According to r2SCAN+rVV10//rev-vdW-DF2, the surface step Ni(CO)4(ads) → Ni(CO)3(ads) + CO(ads) on Ni/Si-terminated NiSi(111) with a preadsorbed CO coverage of 6.9 nm⁻² (supercell area of 1.16 nm²) (remark: the same calculation in rev-vdW-DF2 missed its lab check on clean surfaces' barriers; the surface itself rearranges; the layer rearranges into a higher form than its reference, and a lower one may exist) has an energy barrier for the surface reaction from the adsorbed initial state of 0.22 eV and an Ea,app (from the gas-phase reactant) of -0.30 eV.

At the HISS level, a H–Sn defect pair (H_i–Sn_Hf) in monoclinic HfO2 (net spin moment: 1 μB for charge 0, 0 μB for charge -1, metastable defect configuration for charge 0) (remark: one charge is never the lowest (negative U); it has rearranged away from the named sites; one vibration describes it poorly; such values missed their lab check) shows a Huang–Rhys factor on the q = 0 potential energy surface, starting from the q = -1 structure of 53, an effective vibrational energy ħΩ of the charge 0 state along the 0/-1 configuration coordinate of 31 meV, a Huang–Rhys factor on the q = -1 potential energy surface, starting from the q = 0 structure of 46, an effective vibrational energy ħΩ of the charge -1 state along the 0/-1 configuration coordinate of 41 meV and an emission FWHM at 0 K for electron capture in charge state 0 of 0.58 eV.

According to DFT (r2SCAN), an O atom (bonded to 4 In; 3.43 Å from the defect) at an O vacancy (charge +2; the missing O was bonded to 2 In and 1 Zn; nearest metals Zn at 1.9 Å, In at 2.2 Å, In at 2.3 Å, In at 3.2 Å and In at 3.5 Å) in a-In–Ga–Zn–O with cation ratio In:Ga:Zn = 10:1:1 (remark: not checked against measurements; a learned potential made the glass; without the cell's charged background, about 0.2 eV higher per unit of positive charge; with the core hole its sign may differ) has an O 1s BE shift (initial state only) vs. mean O BE of the defect-free film of 0.15 eV and an O 1s BE shift (initial state only, same atom, defective minus pristine) of -0.03 eV.

At the r2SCAN+rVV10 level, initially unpassivated silicon (111), 2×2 adatom model with rest atoms, after adsorbing 3.9 iodine atoms per nm² (1.53 nm² supercell) (remark: a rebuilt layer, which a real surface needn't reach; from a provisional projection) shows an average ICOHP of the I-Si bonds for added I coordinated to 1 Si of -5.38 eV and an ICOBI bond index of the I–Si bonds, averaged over added I with Si coordination number 1 of 0.93.

At the RPBE//r2SCAN+rVV10 level, the etch reaction ScF3(s) + 3 Htfac(g) → Sc(tfac)3(g) + 3 HF(g) (tfac = trifluoroacetylacetonate) of bulk ScF3 (space group Pm-3m) (remark: only r2SCAN+rVV10 has a lab check's verdict) shows an overall ΔE per removed atom of 1.99 eV.

According to binary-encounter-Bethe (BEB) theory on G0W0 levels//ωB97X-D3(BJ), gaseous Ti(MeCp)Br3 (name: tribromo(methylcyclopentadienyl)titanium) (remark: not checked against measurements) has a total electron impact ionisation cross-section at 70 eV of 31.0 Å², a total electron impact ionisation cross-section at 100 eV of 29.5 Å², a total electron impact ionisation cross-section at 200 eV of 22.7 Å², a total electron impact ionisation cross-section at 500 eV of 13.1 Å² and a total electron impact ionisation cross-section at 1000 eV of 7.84 Å².

At the hybrid DFT (HSE06) level, Cr_i migration in argutite (GeO2) (path: the lowest for long-range travel along one line, charge +3) (remark: not checked against measurements) shows an activation energy for migration of 1.72 eV.

According to DFT (r2SCAN), the bcc W Σ9 (114)[1-10] symmetrical tilt grain boundary containing Si (1.17 at/nm² of solute) (remark: this method missed its lab check) has an E_seg at the most stable site (reference: most stable site in bulk W, negative = bound) of -1.72 eV.

According to DFT (r2SCAN), an O atom (bonded to 2 In and 2 Zn; 3.20 Å from the defect) at an O vacancy with one H 2.6 Å away (charge -1; as H on metal; the missing O was bonded to 2 In and 2 Zn; the metals nearest to the vacant site are Zn at 1.6 Å, In at 1.9 Å, In at 2.1 Å, Zn at 2.5 Å and Zn at 3.5 Å) in amorphous In-Ga-Zn oxide (In:Ga:Zn = 2:1:1) (remark: such values missed their lab check; a learned potential made the glass; metals trap two of the electrons, and in HSE06 such forms are almost never as stable as charge +1) has a C_Q(¹⁷O) of 1.69 MHz and an electric-field-gradient (EFG) asymmetry η of 0.89.

According to B3LYP-D4/C-PCM, the second transition state in the aqueous cleavage of the Si-O bond of Si(OSi(OH)3)2F-OSi(OH)3 (a cluster model of SiO2) by OH⁻ (3 further explicit waters, etchant at 1 mol/L, associative path; at this point: H transfer) has a length of the Si–O bond to the leaving group of 1.741 Å and an imaginary frequency magnitude of 465 cm^-1.

According to r2SCAN with a full core hole, an O atom (neighbours In at 2.09 Å (which has 4 O), In at 2.13 Å (4 O), In at 2.26 Å (6 O), In at 2.34 Å (6 O); 2.61 Å from the defect) at an O vacancy (charge +2; the missing O was bonded to 3 In and 1 Zn; nearest metals Zn at 2.5 Å, In at 2.6 Å, In at 2.7 Å, In at 2.7 Å and In at 3.0 Å) in amorphous InZnO_x (In/Zn = 5/1) (spectrum broadened by 1 eV, photon energies calibrated using the experimental ZnO peak) (remark: such values missed their lab check; a learned potential made the glass) has an oxygen K-edge photoabsorption onset (defined by σ reaching 0.25 Mb) of 531.28 eV, a center of gravity of the O K-edge absorption from 528 to 548 eV of 538.15 eV, a position of the 1st of 2 absorption peaks at the O K edge of 532.9 eV and an energy position of oxygen K-edge XANES peak 2 of 2 of 538.8 eV.

According to RPBE, Pt grain-boundary diffusion in the Σ = 11 (113)[1-10] symmetric tilt GB of FCC Ir (remark: the same calculation in r2SCAN missed its lab check) has a substitutional Pt energy relative to the most stable Pt site there of 0.00 eV and an energy of substitutional Pt paired with an Ir-site vacancy, relative to the lowest-energy Pt state there of 1.20 eV.

According to DLPNO-CCSD(T)/CBS//B3LYP-D4 plus ωB97M-V/SMD solvation, the aqueous oxidation of the Si-H bond of SiH(NH2)2-H (a cluster model of hydrogen-rich nitride or polysilazane) by H2O2 (3 further explicit waters, etchant at 1 mol/L, multistep oxidation) (remark: this method missed its lab check) has a relative Gibbs energy of the pre-reactive complex (25 °C, separated reactants as zero) of 23.9 kJ/mol, a free energy of activation from the separated reactants to the first transition state at 25 °C (Si–O bond formation with 2 hydrogen transfers) of 76.6 kJ/mol, a Gibbs free energy of the first intermediate (adduct) relative to the separated reactants at 25 °C of 61.2 kJ/mol, a Gibbs free energy change from the separated reactants to the second intermediate, an adduct, at 25 °C of -4.4 kJ/mol, a ΔG(25 °C) for separated reactants → TS3 (H transfer accompanying Si–O formation) of 50.4 kJ/mol and a Gibbs free energy of the third intermediate (adduct) relative to the separated reactants at 25 °C of 29.4 kJ/mol.

According to PBEsol on r2SCAN geometries, Ta-site K (K_Ta) in tantalum boride TaB2 (space group P6/mmm) (remark: not checked against measurements) has a K impurity formation energy, referenced to bulk K and bulk Ta of 4.53 eV.

At the HSE06 on r2SCAN geometries level, GaP (F-43m) at 6.25% Cd occupancy of the Ga site (1.5×10²¹ Cd atoms per cm³) (neutral dopants in a periodic supercell, undoped r2SCAN lattice parameters, without SOC) (remark: not checked against measurements) shows a M_rms·V_cell for dopant scattering of holes (q = 0.81 Å⁻¹, states 0.29 eV from Ev) of 96 eV Å³.

According to RPBE//rev-vdW-DF2, SiCl4* → SiCl3* + Cl* on Si-terminated PtSi(011) (b < a < c) with 17.7 Pt nm⁻² preadsorbed (supercell area of 1.58 nm²) (remark: the saddle is mainly another motion than the bond's breaking; it binds differently on the clean surface) has a change in apparent activation energy relative to the clean surface, both measured from the gas phase of -0.34 eV.